DFT results

[r²SCAN] wurtsalt ZnZrN2: formation energy = -1.2 eV/atom
[HSE06] HfPdIn2 (P4/mmm): density of states within about 0.2 eV of the Fermi level = 0.307 states/eV per atom, mean Fermi velocity = 7.464 10⁵ m/s
[HSE06+D3(BJ)] Hf3SSe4Te (P3m1), +0.5% uniaxial strain along [11-20]: density of states within about 0.2 eV of the Fermi level = 0.114 states/eV per atom, energy relative to the unstrained cell = 0.221 meV/atom, uniaxial stress, positive in tension = 0.586 GPa
[PBEsol] Sc6Sn2O (Fm-3m): formation energy = -1.1 eV/atom